Calculated properties

| Crystal | Symmetry | System | Functional | Remark | Result |
|---|---|---|---|---|---|
| tetragonal PbTiO3 | P4mm | Ce on Pb's site | r2SCAN meta-GGA | the spin is unsure | unpaired-electron count n<sub>unp</sub> at a net charge of +2 0.0; unpaired-electron count n<sub>unp</sub> at a net charge of +1 1; local magnetic moment on the Ce atom in charge state +1, within its PAW sphere 0.90 μB |
| YAl<sub>3</sub>N<sub>4</sub> | Cm | substitutional Sr impurity at the Al site, ordered compound, not a random alloy, Wyckoff site 2a, 4 × N at d<sub>avg</sub> = 1.96 Å | r2SCAN meta-GGA | a lower state may be missing | unpaired-electron count n<sub>unp</sub> at a net charge of 0 1; unpaired-electron count n<sub>unp</sub> at a net charge of -1 0.0 |
| bixbyite La<sub>2</sub>O<sub>3</sub> | - | substitutional N impurity at the O site | r2SCAN meta-GGA | - | unpaired-electron count n<sub>unp</sub> at a net charge of +5 0.0; unpaired-electron count n<sub>unp</sub> at a net charge of +4 1; unpaired-electron count n<sub>unp</sub> at a net charge of +3 0.0; unpaired-electron count n<sub>unp</sub> at a net charge of +2 1; unpaired-electron count n<sub>unp</sub> at a net charge of 0 1; unpaired-electron count n<sub>unp</sub> at a net charge of -1 0.0 |
| Si<sub>2</sub>CN<sub>4</sub> | Aea2 | substitutional K impurity at the Si site | r2SCAN meta-GGA | the spin is unsure | unpaired-electron count n<sub>unp</sub> at a net charge of +3 0.0; unpaired-electron count n<sub>unp</sub> at a net charge of +1 2; unpaired-electron count n<sub>unp</sub> at a net charge of -1 2; unpaired-electron count n<sub>unp</sub> at a net charge of -2 1; unpaired-electron count n<sub>unp</sub> at a net charge of -3 0.0; local magnetic moment on the K atom in charge state +1, within its PAW sphere 0.00 μB |
| cubic BAs | - | substitutional Pt impurity at the B site | r2SCAN meta-GGA | the spin is unsure | unpaired-electron count n<sub>unp</sub> at a net charge of +1 0.0; unpaired-electron count n<sub>unp</sub> at a net charge of 0 1; unpaired-electron count n<sub>unp</sub> at a net charge of -1 0.0; local magnetic moment on the Pt atom in charge state 0, within its PAW sphere 0.29 μB |
| stibnite Sb2S3 | Pnma | interstitial Mo | r2SCAN+rVV10 | the spin is unsure; a lower state may be missing | unpaired-electron count n<sub>unp</sub> at a net charge of -4 2 |
| rhombohedral Bi<sub>2</sub>Se<sub>3</sub> | - | substitutional Ni impurity at the Bi site | r2SCAN+rVV10 | - | unpaired-electron count n<sub>unp</sub> at a net charge of -1 2; local magnetic moment on the Ni atom in charge state -1, within its PAW sphere 1.39 μB |
| orthorhombic Sb<sub>2</sub>Se<sub>3</sub> | Pnma | Ta interstitial | r2SCAN+rVV10 | the spin is unsure; a lower state may be missing; the guest may have taken a host atom's site | unpaired-electron count n<sub>unp</sub> at a net charge of +2 1 |
| ordered Ga<sub>0.25</sub>Al<sub>0.75</sub>P | P-43m | substitutional Ru impurity at the Al site, ordered alloy | r2SCAN meta-GGA | the spin is unsure | unpaired-electron count n<sub>unp</sub> at a net charge of +1 0.0; unpaired-electron count n<sub>unp</sub> at a net charge of 0 1; unpaired-electron count n<sub>unp</sub> at a net charge of -2 3; local magnetic moment on the Ru atom in charge state 0, within its PAW sphere 0.50 μB; local magnetic moment on the Ru atom in charge state -2, within its PAW sphere 1.56 μB |
| WO<sub>3</sub> | P2<sub>1</sub>/c | substitutional Zn impurity at the W site | r2SCAN meta-GGA | the spin is unsure | unpaired-electron count n<sub>unp</sub> at a net charge of +1 1; unpaired-electron count n<sub>unp</sub> at a net charge of -1 1; unpaired-electron count n<sub>unp</sub> at a net charge of -2 0.0; unpaired-electron count n<sub>unp</sub> at a net charge of -4 0.0 |
| ordered Mg<sub>0.25</sub>Zn<sub>0.75</sub>Se | P-43m | substitutional Cu impurity at the Zn site, ordered alloy | r2SCAN meta-GGA | the spin is unsure | unpaired-electron count n<sub>unp</sub> at a net charge of +1 2; unpaired-electron count n<sub>unp</sub> at a net charge of 0 1; unpaired-electron count n<sub>unp</sub> at a net charge of -1 0.0; local magnetic moment on the Cu atom in charge state +1, within its PAW sphere 0.46 μB; local magnetic moment on the Cu atom in charge state 0, within its PAW sphere 0.38 μB |
| HfZrO4 | P21 | K on Zr's site, an ordered alloy | r2SCAN meta-GGA | - | unpaired-electron count n<sub>unp</sub> at a net charge of +1 0.0; unpaired-electron count n<sub>unp</sub> at a net charge of -2 1; unpaired-electron count n<sub>unp</sub> at a net charge of -3 0.0 |